{"compound": "aqueous conversion of [Hg(C2H7NO)(H2O)3]²⁺ (roughly trigonal bipyramidal, singlet, ligand bound by 1 alcohol OH and 1 amine N, protonated at coordinated alcohol O) to [Hg(C2H7NO)(H2O)4]²⁺ (square pyramidal, singlet, ligand bound by 1 amine N, protonated at alcohol O)", "system": "balanced by liquid water; ligand, in any protonation state: ethanolamine", "method": "ωB97M-V/SMD//B3LYP-D4 with no outer waters", "remark": "not checked against measurements", "Gibbs energy change under standard-state conditions at 25 °C [kJ mol⁻¹]": 11.9}
{"compound": "the gas-phase abstraction SiH2Cl2 + CH3 → SiH2Cl + CH3Cl", "method": "PBE0-D3(BJ)//ωB97X-D3(BJ)", "remark": "the same calculation in ωB97M-V missed its lab check on activation energies", "ΔH‡(298 K) relative to separated reactants on the doublet surface [kJ mol⁻¹]": 118.2}
{"compound": "MnP-type NiSi(010) / 4 atomic planes of bcc Ta(110) / bcc W(110) junction", "system": "stacking sequence from the bottom, 3:11:12 surface-cell match, coherency strain at most 0.9%, relative azimuthal rotation of close-packed rows between neighbours 7° then 29°", "method": "PBEsol + Landauer transport", "remark": "the same calculation in r2SCAN missed its lab check on sharp joins of pure metals; an idealized interface; a lower structure may exist", "specific resistance [fΩ m²]": 3.16, "average interface reflection coefficient for electrons coming from the NiSi below [%]": 61.8, "average reflection probability R for electrons incident from the upper W side [%]": 75.6, "specific Landauer conductance (per unit area) [×10¹⁵ S/m²]": 0.2175}
{"compound": "BuOH adsorbed on dried amorphous SiO2, with strained, exposed Si and 1.4 free OH per nm²", "system": "molecular adsorption, coverage 0.69 nm⁻²", "method": "ωB97M-V//r²SCAN+rVV10", "remark": "the same calculation in r2SCAN+rVV10 missed its lab check; one small patch, and a learned potential made the glass; the surface is metastable, as it has a lower form", "adsorbate binding energy Eb (more negative = stronger binding) [eV]": -1.65}
{"compound": "ligand exchange between RhCl(PF3)2 and SiH3N(CH3)2 to give Rh(N(CH3)2)(PF3)2 and SiH3Cl in the gas phase", "method": "ωB97X-D3(BJ)", "Rh–Cl bond distance (reacting bond, first reactant) [Å]": 2.26, "Mayer bond order of the reacting Rh-Cl bond in the first reactant": 0.86, "Hirshfeld stockholder charge of the first reactant's rhodium atom [e]": 0.13, "length of the silicon–nitrogen bond that reacts in the second reactant [Å]": 1.72, "Mayer's bond order for the reacting silicon-nitrogen bond in the second-listed reactant": 1.11, "charge on the silicon centre in the second reactant by Hirshfeld partitioning [e]": 0.34}
{"compound": "β-Si3N4(0001) surface with 6.0 NH2 and 6.0 NH groups per nm²", "system": "I atom (bonded to Si; accepting an H bond from N) of intact adsorbed SiH2I2, 0.67 nm⁻² coverage", "method": "PBEsol ΔSCF on r²SCAN+rVV10 geometries", "remark": "not checked against measurements", "I 3d5/2 binding energy shift relative to I bonded to Si in gas-phase SiH2I2 [eV]": -4.00}
{"compound": "amorphous HfO2 with 6.7 OH per nm²", "system": "reaction O-H* + HfCp(OMe)3 → O-Hf(C5H5)(OMe)2* + MeOH (HfCp(OMe)3 = (cyclopentadienyl)trimethoxohafnium) at a full inhibitor layer of bis(dimethylamino)dimethylsilane (bound by SiMe2(NMe2)2 + H* → SiC4H12N* + C2H7N; 1.7 per nm²), 1.19 nm² cell", "method": "optB88-vdW//r²SCAN+rVV10", "remark": "not checked against measurements; includes a rearrangement of the surface; one patch of a glass that a learned potential made; the top may be a constrained point on the way into the layer", "ETS relative to the separated reactants [eV]": -0.18, "shift of the transition-state energy by the inhibitor, inhibited less uninhibited surface, each at its best site [eV]": 1.68}
{"compound": "O vacancy in an a-ZrO2 stack contacted on both sides by TiN(001) electrodes", "system": "in amorphous ZrO2, 7.9 Å from the outermost electrode layer at interface 1, site with 4 Zr nearest neighbours, areal density 8.6×10¹³ cm⁻²", "method": "r²SCAN", "remark": "one site in one model; only metastable here; includes a wider rearrangement of the stack; a lone defect's would differ; not checked against measurements", "formation energy with EF at the electrode Fermi level, relative to O2 molecules [eV]": 5.80, "scavenging energy for moving this site's O to an interstitial site inside the electrode (negative = favourable) [eV]": 7.42, "oxygen scavenging energy of this site, with the O filling an existing N vacancy of the electrode (negative = favorable) [eV]": 1.18}
{"compound": "CH3C(CH3)C(CH3)CH3 adsorbed on Ru(0001)", "method": "detailed balance with unit sticking on rev-vdW-DF2", "remark": "this method missed its lab check on binding energies", "base-10 logarithm of the desorption rate constant in s⁻¹ at 200 °C": 5.7, "base-10 logarithm of the desorption rate constant in s⁻¹ at 300 °C": 8.0, "base-10 logarithm of the desorption rate constant in s⁻¹ at 400 °C": 9.5}
{"compound": "electron-induced heterolytic cleavage SnH3Br → SnH2Br⁺ + H⁻ in the gas phase", "method": "r²SCAN-D4//ωB97X-D3(BJ)", "remark": "not checked against measurements", "thermochemical reaction threshold ΔE(0 K) [eV]": 10.14}
{"compound": "tantalum substituted for titanium at the head-to-tail 90° (101) domain boundary in tetragonal PbTiO3", "system": "charge state +1, defect at fractional coordinates (0.5, 0.5, 0.5) of the nonpolar parent cell, one defect per 89 Å² of domain wall", "method": "r²SCAN on r²SCAN+rVV10 geometries", "remark": "not checked against measurements; the periodic cell distorts the wall's potential step; uncorrected for its images' field, which can attract the wall", "trapping energy of the defect at the domain wall, positive if attractive [eV]": 0.089, "magnitude of the energy change of the defect from one domain to the other [eV]": 0.002}
{"compound": "adsorbed CF2 on the Si0.5Ge0.5(100)-2×1 surface with singly Cl-terminated dimers (one Cl per dimer atom)", "system": "molecular adsorption, coverage 0.82 nm⁻²", "method": "r²SCAN+rVV10", "remark": "one random arrangement of the alloy; at best metastable, as a reacted form is lower in r2SCAN+rVV10", "E_def(surface) [eV]": 0.07, "adsorbate distortion energy [eV]": 0.00, "interaction term of the adsorption energy, with adsorbate and surface in their deformed geometries [eV]": -0.23, "nonlocal correlation contribution to the adsorption energy (dispersion) [eV]": -0.14, "ΔE_ZPE on adsorption [eV]": 0.04, "highest-frequency harmonic mode of the adsorbate [cm^-1]": 1207}
{"compound": "AlN(10-10), with one OH on each top Al and one H on each top N, after replacing 6.5 OH per nm² by Cl", "system": "reaction OH(surface) + 1/2 Cl2(g) → Cl(surface) + 1/2 O2(g) + 1/2 H2(g), surface unit cell of 0.93 nm²", "method": "HSE06//r²SCAN+rVV10", "remark": "not checked against measurements; the starting surface has a lower form", "average ΔE of reaction over the coverage range from zero to the present coverage [eV]": 1.61}
{"compound": "Ta single atom on defective free-standing 1H-MoS2 monolayer with one missing Mo atom", "method": "r²SCAN+rVV10", "remark": "this method missed its lab check", "E_bind at the most favourable binding site, free-atom reference, positive when bound [eV]": 16.20, "energy relative to bulk Ta at its deepest site [eV]": -7.90, "most favourable site energy, adatom on the perfect sheet taken as zero [eV]": -13.08}
{"compound": "Si3Ge (P-4m2) doped with boron to 2.5×10²⁰ cm⁻³ (2.08% of the germanium sites)", "system": "ordered alloy, neutral dopants in a periodic supercell, undoped r2SCAN lattice parameters, without SOC", "method": "r²SCAN", "remark": "not checked against measurements", "E_VBM − EF (pristine host, rigid bands, equal hole concentration) [eV]": 0.147, "Fermi-level density of states N(EF) for the same number of holes in rigid host bands [per eV per cm³]": 2.9e+21}
{"compound": "the reaction CH3OH* → CH3* + OH* on Ir(111) precovered with 13.6 F per nm²", "system": "1.03 nm² cell", "method": "harmonic transition-state theory on optB88-vdW//rev-vdW-DF2", "remark": "the same calculation in rev-vdW-DF2 missed its lab check on clean surfaces' barriers; only an estimate, as no saddle converged", "log₁₀ of the forward rate constant kf (s⁻¹) at 200 °C": -1.1, "log₁₀ of the forward rate constant kf (s⁻¹) at 300 °C": 1.3, "log₁₀ of the forward rate constant kf (s⁻¹) at 400 °C": 2.9, "log10 of the reverse rate coefficient in s⁻¹ per surface site at 300 °C, for unit coverages of the reacting species": 6.6}
{"compound": "gas-phase silyl group transfer between Si(OCH3)4 and SiH4 producing CH3OSi(OCH3)(SiH3)OCH3 and CH3OH", "method": "PBE0-D3(BJ)//ωB97X-D3(BJ)", "remark": "not checked against measurements", "molar reaction enthalpy ΔrH at T = 298 K [kJ mol⁻¹]": 119.4}
{"compound": "rutile TiO2 with 2 Al for Ti and 1 O vacancy in 16 formula units", "system": "lowest arrangement found, (100) film clamped to the lattice of RuO2, space group P1, the ideal rutile cell's axes", "method": "PBEsol", "remark": "the same calculation in r2SCAN+rVV10 missed its lab check; the rutile cell can't hold a distortion that may lower it; the cell is polar, so this may be a frozen ferroelectric's response; r2SCAN+rVV10 missed a lab check of how strain shifts anatase's soft mode; undoped rutile TiO2 comes out much too soft", "frequency of the a-polarised soft phonon [cm^-1]": 54, "soft-mode wavenumber along b [cm^-1]": 54, "soft-mode frequency ωs in the c direction [cm^-1]": 80, "soft-mode fraction of the ionic dielectric tensor component ε_ion,aa": 0.16, "b-axis soft-mode contribution normalized to the b-axis ionic dielectric constant": 0.16, "fractional soft-mode contribution to ε_ion along c": 0.49}
{"compound": "H_Si in NiSi(111) (Ni/Si-terminated, site depth 4.9 Å)", "system": "axes b < a < c, H sits at the side of the vacancy, whose formation is included", "method": "RPBE on rescaled rev-vdW-DF2 geometries", "remark": "the same calculation in rev-vdW-DF2 missed its lab check on pure metals", "substitution energy (H taken from gaseous ½ H2, Si returned to solid Si) [eV]": 1.62}
{"compound": "w-ZnO with 4.17% Se on the anion sublattice", "system": "no applied stress or strain, modeled with a Zn48O46Se2 cell", "method": "LDA", "remark": "not checked against measurements", "static k value perpendicular to the c-axis at fixed strain": 9.77, "clamped static relative permittivity along the c axis": 10.79}
{"compound": "gaseous CuEt", "system": "name: ethylcopper", "method": "ωB97X-D3(BJ)", "zero point energy (ZPE) [eV]": 1.750, "harmonic frequency of the softest vibrational mode [cm^-1]": 216, "highest vibrational frequency in the harmonic approximation [cm^-1]": 3126}
{"compound": "SiH3CH3/TiSi2(021) adsorption system (C49 phase, Si outermost layer, axes ordered a < c < b)", "method": "r²SCAN+rVV10//rev-vdW-DF2", "remark": "the same calculation in rev-vdW-DF2 missed its lab check", "adsorption energy ΔE_ads (exothermic negative) [eV]": -0.33, "energy of formation from CH4(g), SiH4(g) and H2(g) [eV]": -0.07}
{"compound": "gas-phase oxidative-addition pathway from IrCl(CO)3 + SiH4 to IrH(SiH3)Cl(CO)3", "method": "CCSD(T)//ωB97X-D3(BJ)", "remark": "the same calculation in ωB97M-V missed its lab check on activation energies; its basis overbinds saddles with such heavy atoms, so the barrier is probably too low", "enthalpy of activation at 298 K (singlet pathway, from separated reactants) [kJ mol⁻¹]": 14.8}
{"compound": "reaction Al(CH3)3Cl* + RuCl3* → Al(CH3)2Cl* + Ru(CH3)Cl3* on the Al-terminated RuAl(100) surface", "method": "optB88-vdW//rev-vdW-DF2", "remark": "the same calculation in rev-vdW-DF2 missed its lab check; an adsorbate has partly split; a bond is so stretched that an adsorbate may be little more than its pieces; close to its periodic image, so may depend on the cell's size; the barrier may be far too high, as the path may not begin at the reactant's lowest pose; only an estimate, as no saddle converged", "E_act vs. separately adsorbed reactants [eV]": 1.12}